First-principles data

1. reaction TaCp2* → Ta(cyclo[CCHCHCHCH])(Cp)* + H* on N-terminated ε-TaN(10-11): harmonic transition-state theory on r²SCAN+rVV10//rev-vdW-DF2 (remark: the same calculation in rev-vdW-DF2 missed its lab check on barriers; the barrier may be too low, as DFT didn't follow the whole path; the barrier may be far too high, as the path may not begin at the reactant's lowest pose) log10 of the forward rate constant in s⁻¹ (200 °C) 10.1, log10 of the forward rate constant in s⁻¹ (300 °C) 10.8, log10 of the forward rate constant in s⁻¹ (400 °C) 11.3
2. the aqueous equilibrium [Sb(OH)6]⁻ + C2H4O2 ⇌ [Sb(C2H3O2)(OH)5]⁻ + H2O, ligand, in any protonation state: acetate: ωB97M-V/SMD//B3LYP-D4 with 12 explicit outer waters plus a DLPNO-CCSD(T) correction found without them (remark: not checked against measurements, and ωB97M-V/SMD's mean absolute error on binding constants is 2.5 log units) log10 of the equilibrium constant at 25 °C 2.5
3. reaction of Ta(CH3)3ClI with HI to form Ta(CH3)3I2 and HCl in the gas phase: r²SCAN-D4//ωB97X-D3(BJ) (remark: the same calculation in ωB97M-V missed its lab check on transition metals' reaction enthalpies) reaction enthalpy at 298 K 25.2 kJ/mol
4. CoSi2 (Fm-3m), interstitial Ar, most stable site, Ar takes a site of Co and pushes that atom out, Ar next to 8 Si and 1 Co, host Co displaced off the lattice sites: r²SCAN vibrational energy ħω of Ar in the fixed host (lowest of three modes) 23 meV, vibrational energy ħω of Ar in the fixed host (middle of three modes) 23 meV, vibrational energy ħω of Ar in the fixed host (highest of three modes) 29 meV
5. InP (F-43m), Ni on In's site at the In core of the 90° Shockley partial, Burgers vector 1/6⟨112⟩, line along ⟨110⟩, glide plane (111), core structure: glide set, with the double-period reconstruction, one defect per 16.7 Å of line: dielectric-dependent r²SCAN hybrid on r²SCAN geometries (remark: the same calculation in r2SCAN missed its lab check in Si; includes the potential of a charged line, which depends on the cell) binding energy to the dislocation (positive if they attract, Fermi level 64% of the way up the gap, charge +2 at the core and -1 in the bulk) 0.38 eV
6. cubic diamond (C), complex formed by a substitutional B impurity and a substitutional O impurity (BC–OC), charge 0, spin 1/2, about Cs symmetry, nucleus: C with 4 C at 1.48 to 1.55 Å, 1.48 Å from the atom with the most spin: HSE06 principal ¹³C hyperfine value (smallest in size) -26.0 MHz, principal ¹³C hyperfine value (middle in size) -28.5 MHz, principal ¹³C hyperfine value (largest in size) -29.9 MHz, core-polarization part of the isotropic ¹³C hyperfine coupling 3.32 MHz
7. As-substituted 2H-MoS2 (P63/mmc, 2.08% of S replaced, N_As = 7.7×10²⁰ cm⁻³), bulk layered material, ordered neutral dopants, lattice constants fixed at pristine r2SCAN+rVV10 values, SOC neglected: TASK on r²SCAN+rVV10 geometries (remark: not checked against measurements) energy of the conduction valley at K relative to the valley between Γ and K (undoped host) -0.072 eV, change on doping in the energy of the conduction valley at K relative to the valley between Γ and K 0.030 eV
8. hydroxylated wurtzite ZnO(0001), with 5.6 bridging OH per nm², surface Zn atom (bonded to 5 O, and to Cl of the adsorbate; 0.9 Å below the adsorbate-free surface's top heavy atom) beside intact adsorbed AlCl3, coverage 0.92 per nm²: HSE06 ΔSCF on r²SCAN+rVV10 geometries (remark: its lab check passed, but had no case like this; the slab has an unscreened polarization field; partly dissociated, with a bond stretched by over 18%; the slab's own field lowers the top's lines by roughly 0.2 eV against the substrate's; at best metastable, as a reacted form is lower; a bond of the surface opens) core-level Zn 2p3/2 binding-energy shift (relative to the substrate's own line) 0.11 eV
9. hydroxylated α-cristobalite SiO2(101) (single silanols, 4.9 OH/nm²), band of the umbrella of CH3 bonded to N (4 modes per cell) at the reacting site after the step O-SiMe3* + ZrCp(NMe2)3 → O-Zr(C5H5)(NMe2)2* + SiMe3(NMe2) (earlier: SiMe3(NMe2) binds at O-H and loses NMe2 as HNMe2), in-plane cell area of 1.6 nm²: r²SCAN+rVV10 (remark: such values missed their lab check in r2SCAN+rVV10; the product may have lower forms) harmonic wavenumber of the band's lowest mode 1426 cm-1, harmonic wavenumber of the band's highest mode 1459 cm-1
10. amorphous In-Ga-Zn oxide (In:Ga:Zn = 2:1:2), O atom (bonded to 4 In; 3.37 Å from the defect) at an O vacancy (charge +2; the missing O was bonded to 3 In; nearest metals In at 2.3 Å, In at 2.4 Å, In at 2.5 Å, Zn at 3.2 Å and In at 3.4 Å): HSE06 on r²SCAN geometries (remark: such values missed their lab check; a learned potential made the glass; includes a lasting rearrangement of the glass) quadrupole coupling C_Q of ¹⁷O -2.28 MHz
11. ZnTe (F-43m), Mo substitutional on Zn (MoZn): DD-RSH-CAM distance from the Mo atom to its nearest neighbour, Te (charge +2) 2.63 Å, displacement of the Mo atom from the lattice site (charge +2) 0.12 Å, distance from the Mo atom to its nearest neighbour, Te (charge +1) 2.67 Å, displacement of the Mo atom from the lattice site (charge +1) 0.13 Å, distance from the Mo atom to its nearest neighbour, Zn (charge -1) 2.71 Å, displacement of the Mo atom from the lattice site (charge -1) 2.54 Å
12. the gas-phase dissociation MoCl5(OH) → MoCl5 + OH: CCSD(T)//ωB97X-D3(BJ) (remark: not checked against measurements; some of this molecule's thresholds have a large triples correction) bond dissociation energy at 0 K 2.03 eV
13. amorphous ZrF4, reaction Zr(PMe3)2* + 4 F* → Zr vacancy + ZrF4(PMe3)2(g) at a top Zr atom (originally bonded to 6 F), 1.39 nm² cell: r²SCAN+rVV10 (remark: not checked against measurements; a state may be metastable; one site of one small amorphous model) desorption energy of the etch product 3.79 eV
14. a-HfO2 (6.7 OH/nm²), C atom (in a molecule with no bond to the surface; bonded to 3 H and Si; one of 6 alike) of intact adsorbed SiMe3(NHSiMe3), θ = 0.84 nm⁻²: r²SCAN ΔSCF on r²SCAN+rVV10 geometries (remark: not checked against measurements; one small patch, and a learned potential made the glass) core-level C 1s binding-energy shift (relative to C bonded to 3 H and Si in gaseous SiMe3(NHSiMe3)) -0.82 eV, initial-state part of the C 1s shift (relative to C bonded to 3 H and Si in gaseous SiMe3(NHSiMe3)) 0.26 eV, final-state (screening) part of the C 1s shift (relative to C bonded to 3 H and Si in gaseous SiMe3(NHSiMe3)) -1.08 eV
15. one Ag adatom on strained Al(111) (εxx = εyy = +3%): PBEsol (remark: the same calculation in r2SCAN+rVV10 missed its lab check on metal adatoms) adsorption energy from the free atom (negative if bound) -2.596 eV
16. Zn4SeS3 (P-43m), I on Se's site, an ordered alloy, with the pure elements as reservoirs: HSE06 (remark: not checked against measurements) formation energy with Fermi level in mid gap 1.09 eV, most stable charge with Fermi level in mid gap 1 e, formation energy with Fermi level at valence band top (charge +1) -0.42 eV